Relaxed structures from a DFT study of a Si dangling bond (backed by two Si and one O) near the interface of HfO2 on Si(001)

They can include metastable forms and reference structures, such as a clean host or a free molecule. Learned potentials proposed many of the starting structures, and made any amorphous part.

A reaction's end (H4Hf39O90Si104), relaxed in r2SCAN:
237
Lattice="10.8885 0 0 0 10.8885 0 -0.3885 -0.5417 31.6355" pbc="T T T"
O 1.347 9.361 0.157
O 1.202 4.157 0.273
Si 7.651 8.39 0.383
Si 0.17 10.483 0.395
Si 5.377 10.721 0.43
Si 2.412 3.078 0.54
Si 10.876 5.196 0.645
Si 7.46 3.187 0.731
Si 5.84 4.979 0.719
Si 2.408 8.228 0.682
Si 1.242 1.321 1.673
Si 9.339 9.484 1.693
Si 6.551 1.347 1.842
Si 9.314 4.035 1.923
Si 3.985 4.113 1.921
Si 6.706 6.802 1.891
Si 3.942 9.51 1.875
Si 1.15 6.756 1.959
Si 8.028 -0.009 3.107
Si 10.737 2.612 3.141
Si 2.563 0.026 3.168
Si 5.295 8.134 3.224
Si 10.643 8.162 3.196
Si 5.23 2.669 3.277
Si 2.598 5.453 3.264
Si 8.064 5.482 3.289
Si 9.367 1.314 4.538
Si 1.203 4.028 4.524
Si 1.17 9.535 4.514
Si 6.678 9.528 4.522
Si 3.886 1.327 4.621
Si 6.639 4.076 4.565
Si 3.923 6.816 4.617
Si 9.395 6.817 4.648
Si 5.303 -0.029 5.913
Si 10.714 -0.024 5.919
Si 2.538 2.708 5.947
Si 8.014 2.702 5.898
Si 5.283 5.429 5.944
Si 10.771 5.413 5.922
Si 2.531 8.183 5.914
Si 8.002 8.183 5.939
Si 1.175 1.345 7.285
Si 6.651 1.347 7.282
Si 3.916 4.069 7.303
Si 9.377 4.066 7.257
Si 1.215 6.79 7.3
Si 6.646 6.811 7.281
Si 3.92 9.517 7.269
Si 9.365 9.52 7.31
Si 2.562 -0.006 8.619
Si 10.72 2.719 8.635
Si 8.025 5.444 8.605
Si 5.269 8.153 8.635
Si 8.006 -0.003 8.666
Si 5.282 2.699 8.655
Si 2.576 5.439 8.672
Si 10.726 8.149 8.658
Si 3.892 1.339 10.014
Si 9.378 1.372 10.01
Si 1.199 4.06 10.01
Si 6.667 4.099 9.965
Si 3.946 6.799 10.03
Si 9.365 6.774 10.013
Si 1.222 9.523 9.991
Si 6.61 9.519 10.005
Si -0.117 0.019 11.344
Si 8.016 2.763 11.335
Si 7.968 8.132 11.342
Si 5.24 -0.018 11.38
Si 2.535 2.693 11.394
Si -0.13 5.436 11.375
Si 5.304 5.404 11.365
Si 2.579 8.175 11.364
Si 6.604 1.43 12.634
Si 9.357 9.538 12.595
Si 9.43 4.042 12.745
Si 3.926 4.052 12.716
Si 1.26 6.792 12.721
Si 1.192 1.35 12.822
Si 6.594 6.792 12.766
Si 3.892 9.51 12.796
Si 8.022 0.094 13.855
Si -0.15 8.215 13.936
Si 8.211 5.595 13.992
Si 5.258 2.697 14.101
Si 2.647 5.427 14.099
Si 2.566 0.002 14.211
Si -0.16 2.713 14.221
Si 5.224 8.117 14.163
H 7.597 4.675 15.212
Si 6.685 9.635 15.161
Si 9.132 1.422 15.418
Si 9.544 6.859 15.421
Si 1.127 9.473 15.447
Si 1.305 4.101 15.512
Si 3.996 1.323 15.6
Si 3.927 6.735 15.639
Si 6.451 3.726 15.831
Si 8.104 8.371 16.434
Si 10.297 -0.232 16.552
Si 0.373 5.883 16.73
Si 1.998 7.656 16.661
Si 5.574 -0.024 16.816
Si 2.882 2.965 16.904
Si 5.099 5.197 17.131
O 9.174 9.503 17.195
Si 7.761 2.304 17.265
O 6.993 7.63 17.318
O 6.655 0.996 17.521
O 3.957 4.047 17.619
O 10.595 0.41 18.04
O 4.958 9.824 17.95
H 2.189 8.077 18.066
O -0.002 5.438 18.233
O 2.315 2.29 18.276
O 5.715 5.762 18.537
Hf 5.968 7.978 19.029
Hf 9.226 10.214 19.311
O 7.71 8.966 19.398
Hf 0.983 1.372 19.477
O 3.9 7.859 19.586
O 1.661 10.266 19.553
Hf 3.664 9.971 19.709
O 10.575 2.82 19.812
O 8.563 6.125 19.842
O 8.095 0.878 19.915
O 4.314 1.036 19.922
O 5.963 2.985 20.036
Hf 10.1 4.83 19.958
Hf 3.929 3.145 20.221
O 10.105 8.722 20.305
Hf 6.828 4.929 20.441
O 2.469 4.535 20.494
O 5.482 9.704 20.615
O 8.503 3.765 20.7
O 6.508 7.11 20.744
O 10.486 0.355 20.8
Hf 6.238 0.875 20.765
O 2.089 1.951 21.078
O 4.808 5.035 21.05
Hf 3.33 6.593 21.139
Hf 8.372 7.831 21.169
Hf 9.201 1.992 21.4
O 0.325 5.256 21.538
Hf 0.851 9.559 21.485
O 1.513 7.621 21.58
O 2.944 10.047 21.645
O 7.616 9.875 21.885
O 7.292 1.922 22.186
O 4.056 2.855 22.25
Hf 1.645 3.793 22.289
O 4.413 7.645 22.334
O 9.128 6.339 22.417
O 6.89 4.934 22.494
O 5.238 0.445 22.639
O -0.228 2.809 22.578
Hf 3.195 0.85 22.748
Hf 5.691 9.094 22.75
O 3.03 5.412 22.936
O 10.178 8.722 22.853
Hf 0.15 6.749 22.996
Hf 5.014 4.511 23.225
O 1.067 -0.267 23.276
O 7.407 7.95 23.25
O 9.215 0.758 23.401
O 2.037 2.242 23.688
Hf 8.614 9.742 23.715
Hf 7.828 5.998 24.016
Hf 0.207 1.462 24.098
Hf 6.778 1.477 24.094
O 0.857 5.029 24.058
O 1.633 7.717 24.346
O 5.997 3.243 24.414
O 6.67 10.344 24.436
O 3.3 -0.268 24.497
O 5.72 5.981 24.517
O 9.931 6.646 24.839
O 4.964 8.578 24.755
Hf 2.615 5.981 24.947
O 3.661 4.225 25.095
O 8.545 4.409 25.21
Hf 1.658 9.564 25.266
O 0.251 2.849 25.548
O 5.12 1.328 25.584
O 8.867 9.607 25.705
O 0.73 0.387 25.808
O 7.995 1.504 25.763
Hf 10.512 4.792 25.767
O 7.648 7.031 25.846
Hf 4.789 10.265 25.893
Hf 5.671 7.245 26.098
Hf 4.38 2.983 26.411
O 1.407 5.645 26.544
O 3.656 6.82 26.49
Hf 9.407 7.762 26.57
O 0.352 8.692 26.739
Hf 7.792 3.283 26.841
O 3.06 9.474 26.79
O 5.933 4.184 26.898
O 6.235 9.194 27.05
Hf 8.011 -0.138 27.306
O 2.507 2.687 27.35
Hf 0.48 1.818 27.367
O 9.768 3.371 27.359
O 9.891 5.981 27.51
O 4.495 0.324 27.937
O 9.821 0.486 27.867
O 7.094 1.698 28.012
Hf 2.321 6.658 28.112
O 6.115 6.731 28.117
O 8.896 8.888 28.217
O 1.436 0.212 28.558
O 7.824 4.322 28.741
O 3.669 5.289 28.686
Hf -0.068 9.711 28.689
O 4.732 2.951 28.772
Hf 3.128 9.922 28.802
Hf 5.854 4.887 28.879
Hf 10.081 4.617 29.019
O 1.649 8.453 29.003
O 0.527 2.969 29.098
O 6.944 -0.441 29.189
Hf 2.502 3.618 29.159
O 1.193 5.362 29.182
Hf 6.383 8.48 29.175
Hf 5.636 1.163 29.275
O 4.404 8.463 29.267
O 7.504 7.364 30.495
O 10.21 10.236 30.516
O 4.445 -0.014 30.66
O 2.783 2.429 30.743
O 5.369 4.872 30.8
H 7.286 2.305 30.889
O 9.77 5.12 30.915
H 2.673 7.005 31.165
O 6.108 9.031 31.591

A reaction's end (H4Hf39O90Si104), relaxed in r2SCAN:
237
Lattice="10.8885 0 0 0 10.8885 0 -0.3885 -0.5417 31.6355" pbc="T T T"
O 1.335 9.34 0.156
O 1.203 4.141 0.266
Si 7.647 8.372 0.377
Si 0.167 10.471 0.399
Si 5.369 10.703 0.423
Si 2.415 3.064 0.533
Si 10.878 5.18 0.646
Si 7.454 3.17 0.725
Si 5.835 4.963 0.72
Si 2.4 8.21 0.677
Si 1.245 1.305 1.67
Si 9.334 9.467 1.688
Si 6.547 1.327 1.833
Si 9.314 4.013 1.915
Si 3.982 4.094 1.921
Si 6.705 6.785 1.889
Si 3.937 9.49 1.869
Si 1.15 6.737 1.961
Si 8.022 -0.03 3.102
Si 10.735 2.592 3.136
Si 2.561 0.005 3.165
Si 5.291 8.114 3.219
Si 10.637 8.141 3.192
Si 5.227 2.646 3.272
Si 2.595 5.432 3.264
Si 8.063 5.459 3.284
Si 9.364 1.292 4.531
Si 1.2 4.005 4.521
Si 1.166 9.512 4.508
Si 6.674 9.505 4.519
Si 3.885 1.303 4.617
Si 6.639 4.051 4.559
Si 3.921 6.794 4.613
Si 9.393 6.792 4.645
Si 5.299 -0.053 5.911
Si 10.709 -0.049 5.911
Si 2.535 2.683 5.941
Si 8.013 2.677 5.895
Si 5.282 5.403 5.936
Si 10.767 5.388 5.92
Si 2.527 8.159 5.909
Si 7.996 8.156 5.934
Si 1.171 1.318 7.276
Si 6.65 1.319 7.279
Si 3.916 4.042 7.296
Si 9.375 4.039 7.256
Si 1.212 6.764 7.296
Si 6.642 6.78 7.275
Si 3.916 9.49 7.264
Si 9.362 9.492 7.302
Si 2.555 -0.034 8.611
Si 5.284 2.675 8.648
Si 10.719 2.687 8.633
Si 8.021 5.416 8.602
Si 5.261 8.118 8.627
Si 8 -0.04 8.662
Si 2.575 5.409 8.665
Si 10.72 8.121 8.651
Si 3.891 1.312 9.998
Si 9.373 1.336 10.003
Si 1.199 4.031 10.004
Si 6.667 4.071 9.966
Si 9.36 6.748 10.009
Si 3.941 6.767 10.027
Si 1.217 9.493 9.983
Si 6.61 9.47 9.999
Si -0.126 -0.02 11.339
Si 8.026 2.734 11.33
Si 5.233 -0.061 11.351
Si 2.543 2.665 11.385
Si -0.139 5.402 11.362
Si 5.311 5.388 11.366
Si 2.569 8.141 11.358
Si 7.951 8.081 11.353
Si 6.597 1.385 12.597
Si 9.351 9.488 12.591
Si 3.938 4.027 12.71
Si 9.419 4.039 12.741
Si 1.24 6.761 12.713
Si 1.198 1.314 12.797
Si 6.631 6.713 12.799
Si 3.892 9.475 12.778
Si 8.012 0.058 13.833
Si 10.683 8.135 13.951
Si 5.261 2.647 14.084
Si 2.631 5.393 14.081
Si 8.06 5.351 14.136
Si 5.244 8.094 14.137
Si 2.553 -0.041 14.186
Si -0.141 2.699 14.175
Si 6.686 9.611 15.166
Si 9.156 1.406 15.358
Si 6.939 3.663 15.377
Si 9.459 6.76 15.416
Si 1.087 9.444 15.412
Si 1.295 4.084 15.509
Si 3.975 1.288 15.565
Si 3.853 6.784 15.59
H 6.107 4.862 16.26
Si 8.102 8.345 16.448
Si 10.297 -0.24 16.533
Si 0.331 5.866 16.718
Si 1.937 7.654 16.652
Si 5.566 -0.007 16.782
Si 2.905 2.953 16.866
Si 7.777 2.328 17.139
Si 4.953 5.376 17.19
O 9.175 9.499 17.192
O 6.627 1.085 17.412
O 6.978 7.653 17.364
O 4.048 4.028 17.488
O 10.615 0.424 18.012
O 4.983 9.879 17.97
H 2.186 8.061 18.053
O -0.001 5.429 18.236
O 2.371 2.338 18.285
O 5.617 5.836 18.583
Hf 5.971 8.043 19.07
Hf 9.247 10.243 19.296
O 7.727 9.005 19.421
Hf 1 1.412 19.455
O 1.672 10.306 19.545
O 3.891 7.907 19.602
Hf 3.666 10.011 19.71
O 10.581 2.846 19.8
O 8.099 0.901 19.9
O 8.565 6.153 19.85
O 4.34 1.064 19.951
Hf 10.105 4.859 19.966
O 5.979 3.027 20.05
Hf 3.953 3.163 20.251
O 10.122 8.753 20.297
O 2.495 4.564 20.491
Hf 6.837 4.959 20.48
O 5.489 9.724 20.624
O 8.511 3.785 20.697
O 10.498 0.387 20.782
Hf 6.259 0.881 20.784
O 6.522 7.146 20.77
O 2.095 1.978 21.072
O 4.823 5.065 21.089
Hf 3.336 6.623 21.15
Hf 8.392 7.868 21.178
Hf 9.213 2.012 21.395
O 0.344 5.284 21.539
Hf 0.858 9.59 21.482
O 1.519 7.652 21.587
O 2.947 10.075 21.643
O 7.612 9.915 21.9
O 7.307 1.941 22.194
O 4.059 2.877 22.268
Hf 1.655 3.817 22.288
O 4.417 7.673 22.347
O 9.139 6.359 22.418
O 6.909 4.944 22.516
O -0.22 2.833 22.572
O 5.244 0.464 22.655
Hf 3.2 0.868 22.757
O 10.177 8.746 22.842
Hf 5.701 9.114 22.767
O 3.031 5.439 22.944
Hf 0.16 6.773 23
Hf 5.018 4.54 23.245
O 1.074 -0.241 23.273
O 7.425 7.978 23.26
O 9.232 0.778 23.399
O 2.042 2.267 23.687
Hf 8.623 9.769 23.726
Hf 7.846 6.025 24.028
Hf 0.214 1.488 24.099
Hf 6.781 1.498 24.104
O 0.86 5.051 24.063
O 5.994 3.26 24.427
O 1.636 7.741 24.351
O 3.306 -0.247 24.503
O 5.736 6.008 24.523
O 6.68 10.366 24.452
O 9.937 6.67 24.843
O 4.974 8.6 24.764
Hf 2.617 6.006 24.957
O 3.671 4.256 25.101
O 8.553 4.431 25.22
Hf 1.663 9.586 25.277
O 5.126 1.346 25.597
O 0.26 2.871 25.55
O 8.877 9.628 25.713
O 0.733 0.409 25.807
O 8.004 1.525 25.767
Hf 10.521 4.813 25.774
O 7.658 7.055 25.855
Hf 4.791 10.284 25.906
Hf 5.681 7.266 26.109
Hf 4.392 3.007 26.416
O 3.665 6.844 26.495
O 1.415 5.67 26.554
Hf 9.417 7.781 26.581
O 0.359 8.715 26.743
Hf 7.804 3.298 26.85
O 3.062 9.496 26.796
O 5.947 4.203 26.904
O 6.238 9.208 27.06
Hf 8.019 -0.125 27.316
O 2.517 2.705 27.35
Hf 0.488 1.836 27.37
O 9.78 3.39 27.364
O 9.899 6 27.517
O 4.504 0.332 27.948
O 9.827 0.506 27.873
O 7.1 1.708 28.018
Hf 2.343 6.68 28.128
O 6.126 6.742 28.121
O 8.904 8.908 28.223
O 1.443 0.231 28.56
O 7.835 4.331 28.749
O 3.685 5.299 28.684
Hf -0.06 9.73 28.696
O 4.743 2.961 28.769
Hf 3.133 9.94 28.819
Hf 5.868 4.899 28.887
Hf 10.098 4.634 29.025
O 1.651 8.473 29.01
O 0.54 2.986 29.099
O 6.947 -0.433 29.198
Hf 2.516 3.631 29.162
O 1.209 5.378 29.189
O 4.389 8.449 29.247
Hf 6.373 8.489 29.186
Hf 5.645 1.175 29.285
O 7.499 7.351 30.486
O 10.215 10.243 30.521
O 4.434 -0.033 30.649
O 2.791 2.424 30.736
O 5.364 4.864 30.802
H 7.274 2.291 30.88
O 9.777 5.12 30.919
H 2.662 6.989 31.157
O 6.098 9.012 31.573

A reaction's end (H4Hf39O90Si104), relaxed in r2SCAN:
237
Lattice="10.8885 0 0 0 10.8885 0 -0.3885 -0.5417 31.6355" pbc="T T T"
O 1.342 9.359 0.157
O 1.197 4.155 0.275
Si 7.648 8.391 0.385
Si 0.167 10.484 0.394
Si 5.373 10.721 0.429
Si 2.409 3.079 0.542
Si 10.872 5.196 0.645
Si 7.456 3.187 0.731
Si 5.837 4.981 0.717
Si 2.404 8.228 0.683
Si 1.239 1.321 1.673
Si 9.336 9.486 1.693
Si 6.545 1.348 1.842
Si 9.309 4.036 1.924
Si 3.982 4.115 1.922
Si 6.702 6.803 1.893
Si 3.937 9.511 1.876
Si 1.146 6.757 1.96
Si 8.023 -0.008 3.107
Si 10.733 2.613 3.142
Si 2.558 0.026 3.17
Si 5.29 8.136 3.225
Si 10.637 8.162 3.197
Si 5.225 2.67 3.278
Si 2.594 5.455 3.265
Si 8.058 5.482 3.293
Si 9.361 1.315 4.537
Si 1.199 4.029 4.525
Si 1.164 9.535 4.516
Si 6.674 9.529 4.524
Si 3.881 1.329 4.622
Si 6.633 4.076 4.57
Si 3.918 6.818 4.618
Si 9.39 6.817 4.65
Si 5.298 -0.027 5.915
Si 10.706 -0.024 5.919
Si 2.534 2.711 5.948
Si 8.01 2.701 5.9
Si 5.275 5.431 5.949
Si 10.767 5.413 5.924
Si 2.526 8.183 5.917
Si 7.995 8.182 5.941
Si 1.168 1.348 7.281
Si 6.645 1.347 7.286
Si 3.907 4.072 7.311
Si 9.372 4.066 7.258
Si 1.21 6.79 7.304
Si 6.639 6.812 7.286
Si 3.917 9.517 7.27
Si 9.358 9.519 7.312
Si 2.556 -0.001 8.61
Si 10.714 2.718 8.638
Si 8.022 5.444 8.606
Si 5.26 8.152 8.64
Si 7.992 -0.014 8.671
Si 5.285 2.709 8.657
Si 2.565 5.439 8.685
Si 10.72 8.148 8.659
Si 3.889 1.343 10
Si 9.365 1.368 10.004
Si 1.177 4.064 10.024
Si 6.667 4.11 9.977
Si 3.945 6.794 10.041
Si 9.355 6.778 10.014
Si 1.225 9.523 9.983
Si 6.602 9.507 10.021
Si -0.135 0.005 11.326
Si 8.016 2.757 11.337
Si 5.225 -0.013 11.373
Si 2.553 2.713 11.384
Si 5.318 5.425 11.389
Si 10.728 5.439 11.393
Si 7.943 8.1 11.361
Si 2.575 8.176 11.365
Si 6.561 1.457 12.623
Si 9.363 9.499 12.577
Si 3.953 4.051 12.728
Si 1.249 6.798 12.719
Si 1.222 1.314 12.773
Si 9.335 4.107 12.776
Si 6.636 6.75 12.837
Si 3.896 9.506 12.796
Si 7.987 0.067 13.764
Si 0.058 2.926 14.029
Si 10.686 8.156 13.959
Si 2.702 5.486 14.077
Si 2.555 -0.013 14.202
Si 5.287 2.73 14.156
Si 7.971 5.355 14.25
Si 5.248 8.137 14.172
H 10.084 2.26 15.239
Si 6.712 9.661 15.202
Si 9.466 6.764 15.407
Si 1.11 9.447 15.414
Si 8.885 1.216 15.535
Si 1.395 4.184 15.525
Si 3.976 1.317 15.565
Si 6.647 3.947 15.668
Si 3.954 6.767 15.665
Si 8.116 8.333 16.444
Si 10.298 10.578 16.575
Si 0.348 5.913 16.729
Si 1.995 7.665 16.662
Si 5.532 0.021 16.821
Si 2.935 2.966 16.898
Si 5.18 5.193 17.095
O 9.214 9.417 17.238
Si 7.669 2.39 17.267
O 6.959 7.644 17.309
O 6.488 1.153 17.539
O 4.045 4.022 17.575
O 10.603 0.395 18.028
O 4.949 9.848 17.95
H 2.164 8.111 18.063
O 0.015 5.427 18.23
O 2.337 2.327 18.277
O 5.749 5.746 18.535
Hf 5.968 7.977 19.034
Hf 9.234 10.205 19.326
O 7.714 8.961 19.4
Hf 0.996 1.379 19.464
O 3.903 7.859 19.58
O 1.667 10.273 19.551
Hf 3.667 9.972 19.709
O 10.576 2.815 19.794
O 8.576 6.127 19.84
O 8.092 0.873 19.899
O 4.306 1.039 19.934
O 5.968 2.983 20.043
Hf 10.108 4.83 19.954
Hf 3.933 3.15 20.213
O 10.111 8.718 20.319
Hf 6.833 4.929 20.429
O 2.474 4.541 20.489
O 5.488 9.706 20.611
O 8.509 3.764 20.691
O 6.513 7.106 20.743
O 10.493 0.357 20.792
Hf 6.238 0.885 20.756
O 4.814 5.036 21.044
O 2.085 1.955 21.072
Hf 3.335 6.593 21.137
Hf 8.374 7.825 21.172
Hf 9.206 1.992 21.389
O 0.33 5.256 21.536
Hf 0.858 9.561 21.488
O 1.519 7.623 21.58
O 2.948 10.046 21.646
O 7.63 9.868 21.882
O 7.302 1.918 22.178
O 4.051 2.86 22.244
Hf 1.652 3.794 22.286
O 4.421 7.648 22.328
O 9.135 6.34 22.42
O 6.896 4.938 22.488
O 5.243 0.45 22.635
O -0.225 2.808 22.569
Hf 3.2 0.853 22.744
Hf 5.697 9.097 22.747
O 3.037 5.415 22.934
O 10.192 8.724 22.866
Hf 0.158 6.749 22.997
Hf 5.021 4.512 23.219
O 1.074 -0.262 23.272
O 7.41 7.948 23.25
O 9.219 0.757 23.4
O 2.04 2.244 23.684
Hf 8.621 9.741 23.715
Hf 7.832 5.995 24.015
Hf 0.21 1.464 24.095
Hf 6.786 1.476 24.088
O 0.864 5.028 24.056
O 1.642 7.716 24.346
O 6.007 3.243 24.401
O 6.674 10.344 24.431
O 3.304 -0.264 24.494
O 5.722 5.981 24.515
O 9.937 6.644 24.84
O 4.968 8.579 24.752
Hf 2.623 5.978 24.946
O 3.667 4.222 25.093
O 8.55 4.408 25.209
Hf 1.662 9.565 25.265
O 0.255 2.849 25.546
O 5.127 1.331 25.581
O 8.868 9.605 25.706
O 0.732 0.387 25.804
O 7.998 1.502 25.763
Hf 10.517 4.792 25.766
O 7.652 7.029 25.845
Hf 4.793 10.267 25.888
Hf 5.675 7.246 26.095
Hf 4.38 2.98 26.413
O 1.413 5.643 26.543
O 3.661 6.82 26.489
Hf 9.411 7.761 26.569
O 0.356 8.692 26.737
Hf 7.796 3.281 26.839
O 3.064 9.475 26.786
O 5.935 4.18 26.896
O 6.238 9.195 27.048
Hf 8.014 -0.14 27.305
O 2.509 2.685 27.35
Hf 0.482 1.816 27.365
O 9.771 3.369 27.358
O 9.896 5.98 27.509
O 4.499 0.325 27.934
O 9.825 0.484 27.866
O 7.098 1.697 28.012
Hf 2.324 6.657 28.111
O 6.118 6.729 28.114
O 8.899 8.886 28.217
O 1.439 0.211 28.556
O 7.826 4.321 28.739
O 3.672 5.287 28.683
Hf -0.065 9.71 28.689
O 4.735 2.949 28.774
Hf 3.131 9.922 28.799
Hf 5.857 4.886 28.877
Hf 10.083 4.615 29.018
O 1.653 8.453 29.001
O 0.529 2.967 29.097
O 6.946 -0.443 29.189
Hf 2.504 3.618 29.159
O 1.196 5.36 29.182
Hf 6.385 8.478 29.174
Hf 5.639 1.162 29.274
O 4.407 8.463 29.264
O 7.503 7.363 30.497
O 10.21 10.237 30.515
O 4.443 -0.015 30.657
O 2.781 2.431 30.746
O 5.369 4.874 30.798
H 7.283 2.305 30.889
O 9.77 5.119 30.913
H 2.67 7.004 31.168
O 6.105 9.032 31.592

A reaction's end (H4Hf39O90Si104), relaxed in r2SCAN:
237
Lattice="10.8885 0 0 0 10.8885 0 -0.3885 -0.5417 31.6355" pbc="T T T"
O 1.336 9.356 0.157
O 1.193 4.154 0.271
Si 7.64 8.388 0.381
Si 0.163 10.483 0.397
Si 5.363 10.717 0.427
Si 2.407 3.079 0.539
Si 10.87 5.195 0.646
Si 7.446 3.186 0.731
Si 5.828 4.981 0.718
Si 2.397 8.225 0.685
Si 1.235 1.32 1.674
Si 9.328 9.484 1.692
Si 6.537 1.345 1.839
Si 9.304 4.033 1.92
Si 3.975 4.113 1.924
Si 6.696 6.801 1.893
Si 3.931 9.508 1.877
Si 1.141 6.753 1.964
Si 8.015 -0.011 3.107
Si 10.727 2.611 3.142
Si 2.553 0.023 3.172
Si 5.285 8.132 3.227
Si 10.631 8.159 3.199
Si 5.22 2.666 3.28
Si 2.588 5.451 3.269
Si 8.053 5.479 3.292
Si 9.354 1.314 4.539
Si 1.192 4.024 4.528
Si 1.159 9.531 4.518
Si 6.668 9.525 4.526
Si 3.876 1.324 4.625
Si 6.629 4.072 4.571
Si 3.913 6.814 4.621
Si 9.385 6.812 4.652
Si 5.293 -0.032 5.919
Si 10.7 -0.026 5.919
Si 8.005 2.7 5.908
Si 10.76 5.409 5.929
Si 2.522 8.178 5.922
Si 7.99 8.178 5.943
Si 2.526 2.704 5.951
Si 5.271 5.426 5.95
Si 1.16 1.342 7.286
Si 6.639 1.342 7.292
Si 3.902 4.065 7.311
Si 9.368 4.064 7.27
Si 1.205 6.784 7.309
Si 6.635 6.806 7.288
Si 3.913 9.511 7.277
Si 9.353 9.518 7.312
Si 2.547 -0.011 8.618
Si 10.712 2.712 8.648
Si 8.014 5.444 8.617
Si 5.259 8.145 8.647
Si 7.992 -0.014 8.675
Si 5.271 2.7 8.662
Si 2.562 5.429 8.688
Si 10.714 8.147 8.66
Si 3.873 1.335 10.011
Si 9.364 1.362 10.017
Si 1.184 4.051 10.035
Si 6.657 4.097 9.977
Si 3.941 6.785 10.043
Si 9.354 6.783 10.022
Si 1.216 9.514 9.993
Si 6.606 9.502 10.024
Si -0.129 0.004 11.344
Si 8.012 2.76 11.344
Si 5.218 -0.026 11.368
Si 2.534 2.684 11.415
Si 5.308 5.409 11.39
Si 10.726 5.433 11.385
Si 7.953 8.113 11.38
Si 2.568 8.162 11.369
Si 6.551 1.449 12.615
Si 9.357 9.531 12.616
Si 3.939 4.04 12.737
Si 1.244 6.779 12.723
Si 1.168 1.333 12.822
Si 9.359 4.098 12.766
Si 6.629 6.747 12.82
Si 3.889 9.498 12.793
Si 7.966 0.092 13.818
Si 10.688 8.148 13.963
Si 2.65 5.42 14.096
Si 2.562 -0.009 14.201
Si 5.292 2.719 14.155
Si -0.161 2.77 14.169
Si 7.988 5.362 14.209
Si 5.235 8.106 14.155
Si 8.915 1.682 15.242
Si 6.701 9.618 15.178
Si 9.487 6.74 15.405
Si 1.245 9.314 15.406
Si 1.322 4.087 15.518
H 9.99 0.399 15.571
Si 3.993 1.303 15.578
Si 6.711 3.929 15.64
Si 3.989 6.678 15.634
Si 8.123 8.308 16.415
Si 0.36 5.85 16.724
Si 2.063 7.539 16.672
Si 10.516 10.362 16.667
Si 5.565 -0.014 16.793
Si 2.932 2.955 16.895
Si 5.221 5.15 17.085
Si 7.749 2.336 17.182
O 9.227 9.425 17.204
O 6.983 7.633 17.313
O 6.606 1.09 17.443
O 4.066 4 17.563
O 10.613 0.394 17.998
O 4.981 9.853 17.961
H 2.196 8.044 18.057
O 0.003 5.423 18.239
O 2.356 2.335 18.297
O 5.765 5.731 18.526
Hf 5.969 7.981 19.017
Hf 9.203 10.24 19.316
O 7.701 8.987 19.385
Hf 1 1.399 19.469
O 1.668 10.288 19.534
O 3.91 7.872 19.577
Hf 3.674 9.986 19.706
O 10.568 2.825 19.783
O 8.579 6.145 19.842
O 8.077 0.908 19.895
O 4.311 1.053 19.929
O 5.965 2.996 20.045
Hf 10.108 4.845 19.963
Hf 3.93 3.165 20.196
O 10.1 8.75 20.294
Hf 6.828 4.946 20.426
O 2.472 4.553 20.485
O 5.483 9.724 20.625
O 8.502 3.775 20.678
O 6.514 7.124 20.734
O 10.48 0.375 20.776
Hf 6.231 0.902 20.772
O 4.81 5.055 21.038
O 2.077 1.963 21.072
Hf 3.333 6.609 21.133
Hf 8.377 7.842 21.165
Hf 9.203 2.009 21.391
O 0.337 5.271 21.541
Hf 0.85 9.576 21.475
O 1.513 7.642 21.569
O 2.94 10.063 21.635
O 7.633 9.889 21.872
O 7.302 1.937 22.189
O 4.037 2.881 22.235
Hf 1.66 3.81 22.289
O 4.418 7.664 22.327
O 9.135 6.353 22.414
O 6.893 4.949 22.486
O 5.236 0.47 22.642
O -0.224 2.824 22.563
Hf 3.193 0.864 22.744
Hf 5.697 9.11 22.745
O 10.185 8.737 22.845
O 3.034 5.435 22.931
Hf 0.158 6.764 22.995
Hf 5.016 4.529 23.214
O 7.411 7.963 23.239
O 1.069 -0.245 23.261
O 9.223 0.77 23.395
O 2.039 2.257 23.685
Hf 8.62 9.757 23.71
Hf 7.832 6.009 24.011
Hf 0.208 1.48 24.092
Hf 6.781 1.49 24.097
O 0.864 5.043 24.058
O 1.638 7.733 24.34
O 5.981 3.25 24.402
O 6.678 10.355 24.421
O 3.3 -0.251 24.493
O 5.724 5.994 24.511
O 9.936 6.659 24.836
O 4.968 8.594 24.752
Hf 2.62 5.997 24.948
O 3.661 4.242 25.09
O 8.546 4.422 25.21
Hf 1.658 9.579 25.266
O 0.253 2.864 25.543
O 5.13 1.336 25.593
O 8.868 9.62 25.701
O 0.729 0.402 25.799
O 7.998 1.518 25.763
Hf 10.517 4.808 25.767
O 7.653 7.047 25.837
Hf 4.784 10.275 25.895
Hf 5.677 7.258 26.094
Hf 4.385 2.998 26.404
O 1.412 5.665 26.544
O 3.662 6.837 26.488
Hf 9.411 7.775 26.568
O 0.353 8.709 26.732
Hf 7.8 3.293 26.848
O 3.056 9.491 26.788
O 5.941 4.192 26.894
O 6.234 9.204 27.046
Hf 8.014 -0.131 27.308
O 2.513 2.698 27.344
Hf 0.484 1.83 27.363
O 9.777 3.386 27.358
O 9.894 5.995 27.509
O 4.498 0.328 27.941
O 9.823 0.499 27.865
O 7.099 1.705 28.015
Hf 2.335 6.674 28.116
O 6.122 6.737 28.11
O 8.899 8.901 28.214
O 1.437 0.225 28.553
O 7.828 4.329 28.742
O 3.678 5.295 28.678
Hf -0.067 9.724 28.69
O 4.738 2.957 28.769
Hf 3.128 9.935 28.81
Hf 5.859 4.895 28.88
Hf 10.093 4.631 29.02
O 1.646 8.467 29.002
O 0.534 2.981 29.094
O 6.942 -0.439 29.189
Hf 2.51 3.626 29.156
O 1.203 5.374 29.181
O 4.389 8.451 29.245
Hf 6.371 8.484 29.176
Hf 5.64 1.17 29.277
O 7.492 7.363 30.491
O 10.21 10.243 30.516
O 4.431 -0.025 30.648
O 2.781 2.435 30.742
O 5.362 4.876 30.798
H 7.268 2.304 30.887
O 9.772 5.127 30.913
H 2.665 7.002 31.168
O 6.092 9.026 31.581
